Au3Cu2Zr3 (P-62m), (10-10) face, 11.9 Å slab by r2SCAN => vacuum work function 4.41 eV